Q: What does DFT-PBEsol give for Al3Ga5N8 (#8) (+1.5% uniaxial strain along [001])?
A: The maximum first-shell bond length around nitrogen is 1.969 angstrom and the avg. transverse strain εT is -0.359 %.

Q: What does DFT-PBEsol give for TiNbN2 (C2/m) (-1.5% uniaxial strain along [010])?
A: The maximum first-shell bond length around nitrogen is 2.184 angstrom and the avg. transverse strain εT is 0.449 %.

Task: estimate the DFT-r2SCAN result for WMoN2 (Pmm2) (+2% uniaxial strain along [100]).
Answer: maximum first-shell bond length around nitrogen 2.224 angstrom and avg. transverse strain εT -0.456 %

Q: What does DFT-PBEsol give for YSc2InN4 (P2/m) (+1.5% biaxial strain in the (001) plane)?
A: The maximum first-shell bond length around nitrogen is 2.412 angstrom and the strain perpendicular to the (001) plane is -0.751 %.

Q: What does DFT-PBEsol give for InAl2Sc3N6 (#12) (+1.5% biaxial strain in the (001) plane)?
A: The maximum first-shell bond length around nitrogen is 2.385 angstrom and the strain perpendicular to the (001) plane is -0.851 %.

Q: What does DFT-PBE give for HfTiN2 (Pmmn) (-1% biaxial strain in the (001) plane)?
A: The maximum first-shell bond length around nitrogen is 2.270 angstrom and the strain perpendicular to the (001) plane is 0.681 %.

Task: estimate the DFT-PBEsol result for Sn3GeSi2N8 (#6) (-0.75% biaxial strain in the (010) plane).
Answer: maximum first-shell bond length around nitrogen 2.023 angstrom and strain perpendicular to the (010) plane 0.326 %

Task: estimate the DFT-r2SCAN result for WVN2 (#44) (-2% uniaxial strain along [100]).
Answer: maximum first-shell bond length around nitrogen 2.136 angstrom and avg. transverse strain εT 0.402 %

Task: estimate the DFT-PBE result for NbTa2N3 (#26) (+1% biaxial strain in the (100) plane).
Answer: maximum first-shell bond length around nitrogen 2.198 angstrom and strain perpendicular to the (100) plane -0.433 %

Q: What does rev-vdW-DF2 give for AlB3N3P (#44) (at 4.5 GPa)?
A: The maximum first-shell bond length around nitrogen is 1.447 angstrom and the volumetric strain is -7.945 %.